Formula; Space group; Case; Theory; Result; observed
Si13F42; Pm, #6; -; an independent-particle absorption spectrum (r²SCAN, shifted to HSE06's gap); "theoretical height of the onset of absorption above the band gap 0.00 eV; birefringence at 589 nm 0.204; refractive index at 589 nm 1.37"; -
GdAu3O6; I41/a, #88; gap: HSE06, wavelength: 1064, thickness: 500; an independent-particle absorption spectrum (r²SCAN, shifted to HSE06's gap); "theoretical height of the onset of absorption above the band gap 0.39 eV; refractive index at 1064 nm 2.45; birefringence at 1064 nm 0.202"; -
Ga2Ge2SeS; P3m1, #156; -; an independent-particle absorption spectrum (r²SCAN+D4, shifted to HSE06's gap); "theoretical height of the onset of absorption above the band gap 0.48 eV; birefringence at 589 nm 0.040; refractive index at 589 nm 3.20"; -
Cs4Cd3Te7; Cm, #8; -; an independent-particle absorption spectrum (r²SCAN+rVV10, shifted to HSE06's gap); "theoretical height of the onset of absorption above the band gap 0.09 eV; birefringence at 589 nm 0.424; refractive index at 589 nm 2.63"; -
MnPtO4; P2/c, #13; gap: own, wavelength: 589, thickness: 500; r²SCAN+U; "theoretical height of the onset of absorption above the band gap 0.42 eV; theoretical Kane energy of the transition across the least direct gap 0.01 eV; refractive index at 589 nm 3.59; birefringence at 589 nm 0.214"; -
ZrTi3O8; P2/c; gap: HSE06, wavelength: 589, thickness: 500; an independent-particle absorption spectrum (r²SCAN, shifted to HSE06's gap); "theoretical height of the onset of absorption above the band gap 0.15 eV; refractive index at 589 nm 2.39; birefringence at 589 nm 0.180"; -
In4SeS3; Cc; gap: HSE06, wavelength: 633, thickness: 500; an independent-particle absorption spectrum (r²SCAN, shifted to HSE06's gap); "theoretical height of the onset of absorption above the band gap 0.12 eV; refractive index at 633 nm 3.19; birefringence at 633 nm 0.633"; -
CuNb2HS4; Pmma, #51; -; an independent-particle absorption spectrum (r²SCAN, shifted to HSE06's gap); "theoretical height of the onset of absorption above the band gap 0.80 eV; birefringence at 589 nm 0.928; refractive index at 589 nm 4.56"; -
YWB4; Pbam, #55; gap: HSE06, wavelength: 285, thickness: 500; an independent-particle absorption spectrum (r²SCAN, shifted to HSE06's gap); "theoretical height of the onset of absorption above the band gap 0.17 eV; refractive index at 285 nm 2.73; birefringence at 285 nm 0.159"; -
LuNbO3; Ima2, #46; -; an independent-particle absorption spectrum (r²SCAN, shifted to HSE06's gap); "theoretical height of the onset of absorption above the band gap 0.04 eV; birefringence at 589 nm 1.157; refractive index at 589 nm 2.91"; -
Mg6NbO8; Cmme, #67; gap: G0W0, wavelength: 589, thickness: 500; an independent-particle absorption spectrum (r²SCAN, shifted to G0W0's gap); "theoretical height of the onset of absorption above the band gap 1.85 eV; refractive index at 589 nm 1.92; birefringence at 589 nm 0.335"; -
gallium selenide; Pnnm, #58; -; an independent-particle absorption spectrum (r²SCAN, shifted to HSE06's gap); "theoretical height of the onset of absorption above the band gap 0.33 eV; birefringence at 589 nm 0.914; refractive index at 589 nm 3.64"; GaSe (phase not stated): size of the birefringence 0.35 (at 1000 nm, approximate value), refractive index 2.6 (mid-infrared)